La2RhZn2 (space group C2/m, no. 12) was studied in r²SCAN, where its electron occupation of the 5d subshell per lanthanum atom equals 2.4, its occupied La 5d band centre relative to EF equals -1.93 eV, its electron occupation of the 4f subshell per lanthanum atom equals 0.2, its occupied La 4f band centre relative to EF equals -1.71 eV, its electron occupation of the 4d subshell per rhodium atom equals 8.5 and its occupied Rh 4d band centre relative to EF equals -2.51 eV.
Within r²SCAN, Pt3In2Bi (space group Cmcm, no. 63) is found to have an electron occupation of the 6s subshell per bismuth atom of 1.8, an occupied Bi 6s band centre relative to EF of -11.20 eV, an electron occupation of the 6p subshell per bismuth atom of 3.0 and an occupied Bi 6p band centre relative to EF of -3.87 eV.
YCo2Cu (space group R3m, no. 160) was studied in r²SCAN, where its electron occupation of the 4d subshell per yttrium atom equals 2.1, its occupied Y 4d band centre relative to EF equals -2.23 eV, its electron occupation of the 3d subshell per cobalt atom equals 7.8, its occupied Co 3d band centre relative to EF equals -2.28 eV, its electron occupation of the 3d subshell per copper atom equals 9.7 and its occupied Cu 3d band centre relative to EF equals -3.26 eV.
Within r²SCAN, SnP4O11 (space group P-1, no. 2) is found to have an electron occupation of the 5s subshell per tin atom of 1.8, a DOS-weighted average of E − E_VBM over occupied Sn 5s states of -2.79 eV, an electron occupation of the 5p subshell per tin atom of 0.9, a DOS-weighted average of E − E_VBM over occupied Sn 5p states of -4.18 eV, an electron occupation of the 3p subshell per phosphorus atom of 1.1 and a DOS-weighted average of E − E_VBM over occupied P 3p states of -6.80 eV.
Within r2SCAN+rVV10, K2AgNp2Se6 (space group P-1, no. 2) is found to have an electron occupation of the 3p subshell per potassium atom of 6.0, an electron occupation of the 4d subshell per silver atom of 9.8, an electron occupation of the 6d subshell per neptunium atom of 2.3, an electron occupation of the 5f subshell per neptunium atom of 3.9 and an electron occupation of the 4p subshell per selenium atom of 4.6.
Within r²SCAN, Y5Ag2Si2 (space group Cmce, no. 64) is found to have an electron occupation of the 4d subshell per yttrium atom of 2.1, an occupied Y 4d band centre relative to EF of -1.74 eV, an electron occupation of the 4d subshell per silver atom of 9.7, an occupied Ag 4d band centre relative to EF of -5.16 eV, an electron occupation of the 3p subshell per silicon atom of 3.2 and an occupied Si 3p band centre relative to EF of -2.43 eV.
CaRhSi4 (space group C2/m) was studied in r²SCAN, where its electron occupation of the 4d subshell per rhodium atom equals 8.5, its occupied Rh 4d band centre relative to EF equals -3.40 eV, its electron occupation of the 3p subshell per silicon atom equals 2.9 and its occupied Si 3p band centre relative to EF equals -4.07 eV.
IrCuIn4 (space group P4/mmm, no. 123) was studied in r²SCAN, where its electron occupation of the 5d subshell per iridium atom equals 8.2, its occupied Ir 5d band centre relative to EF equals -2.34 eV, its electron occupation of the 3d subshell per copper atom equals 9.7, its occupied Cu 3d band centre relative to EF equals -3.43 eV, its electron occupation of the 5s subshell per indium atom equals 1.1 and its occupied In 5s band centre relative to EF equals -5.77 eV.
Within r2SCAN+U, FeP2O7 (space group P21/c) is found to have an electron occupation of the 3d subshell per iron atom of 5.6, an occupied Fe 3d band centre relative to EF of -5.64 eV, an electron occupation of the 3p subshell per phosphorus atom of 1.0, an occupied P 3p band centre relative to EF of -5.26 eV, an electron occupation of the 2p subshell per oxygen atom of 5.0 and an occupied O 2p band centre relative to EF of -2.95 eV.
Within r²SCAN, CaPd6Sb4 (space group P-6m2) is found to have an electron occupation of the 4d subshell per palladium atom of 9.4, an occupied Pd 4d band centre relative to EF of -3.37 eV, an electron occupation of the 5s subshell per antimony atom of 1.6, an occupied Sb 5s band centre relative to EF of -10.11 eV, an electron occupation of the 5p subshell per antimony atom of 3.5 and an occupied Sb 5p band centre relative to EF of -3.92 eV.
LaCuAg (space group C2/m, no. 12) was studied in r²SCAN, where its electron occupation of the 4d subshell per silver atom equals 9.7 and its occupied Ag 4d band centre relative to EF equals -5.17 eV.
tugtupite (Na4BeAlSi4O12Cl) was studied in r²SCAN, where its electron occupation of the 3p subshell per chlorine atom equals 5.8 and its DOS-weighted average of E − E_VBM over occupied Cl 3p states equals -0.66 eV.
Ba3GeN (space group C2/m, no. 12) was studied in r2SCAN+rVV10, where its electron occupation of the 5p subshell per barium atom equals 5.9, its DOS-weighted average of E − E_VBM over occupied Ba 5p states equals -13.90 eV, its electron occupation of the 4s subshell per germanium atom equals 1.7, its DOS-weighted average of E − E_VBM over occupied Ge 4s states equals -7.54 eV, its electron occupation of the 4p subshell per germanium atom equals 3.8 and its DOS-weighted average of E − E_VBM over occupied Ge 4p states equals -1.32 eV.
Within r2SCAN+U, Li4CrOsO6 (space group C2, no. 5) is found to have an electron occupation of the 3d subshell per chromium atom of 4.1, a DOS-weighted average of E − E_VBM over occupied Cr 3d states of -2.48 eV, an electron occupation of the 5d subshell per osmium atom of 5.3, a DOS-weighted average of E − E_VBM over occupied Os 5d states of -4.36 eV, an electron occupation of the 2p subshell per oxygen atom of 5.1 and a DOS-weighted average of E − E_VBM over occupied O 2p states of -3.70 eV.
Within r²SCAN, RbTaMoO6 (space group Imma) is found to have an electron occupation of the 4p subshell per rubidium atom of 6.0, a DOS-weighted average of E − E_VBM over occupied Rb 4p states of -9.05 eV, an electron occupation of the 5d subshell per tantalum atom of 2.3, a DOS-weighted average of E − E_VBM over occupied Ta 5d states of -3.34 eV, an electron occupation of the 4d subshell per molybdenum atom of 3.3 and a DOS-weighted average of E − E_VBM over occupied Mo 4d states of -4.14 eV.
Cd2UO5 (space group C2/c, no. 15) was studied in r²SCAN, where its electron occupation of the 4d subshell per cadmium atom equals 9.9, its DOS-weighted average of E − E_VBM over occupied Cd 4d states equals -6.43 eV, its electron occupation of the 6d subshell per uranium atom equals 1.7, its DOS-weighted average of E − E_VBM over occupied U 6d states equals -3.21 eV, its electron occupation of the 5f subshell per uranium atom equals 2.5 and its DOS-weighted average of E − E_VBM over occupied U 5f states equals -1.72 eV.